Computed values

Cd2Zn2Hg2S3Se3 (Cm) / SOGGA11-X (remark: doubtful: it includes the strain energy of another functional's geometry) / Cd₂Hg₄S₃Se₃–Cd₂Zn₄S₃Se₃ mixing energy (Cm endmembers as reference): 12.60 meV/atom
Cd₂ZnHg₃S₃Se₃ (Cm, No. 8) / HSE (remark: doubtful: it includes the strain energy of another functional's geometry) / Cd₂Hg₄S₃Se₃–Cd₂Zn₄S₃Se₃ mixing energy (Cm endmembers as reference): 11.56 meV/atom